## TaIr₂ [No. 2]
DFT (r2SCAN) results
calculated band gap Eg: 0.00 eV

## Tl₃OAt [No. 194], neutral interstitial hydrogen, 30-atom cell
DFT (PBEsol) results
net spin magnetic moment per cell: 1 μ_B
max. atomic spin moment ms: 0.405 μ_B